DFT results

With HSE06+D3(BJ), we obtain for CuF3 (C2/m, monoclinic) a total magnetic moment per atom of 0.50 μ_B/atom.
With r2SCAN, we obtain for Co3Ni (Pm-3m, cubic) (P = 3 GPa) a total magnetic moment per atom of 1.56 μ_B/atom.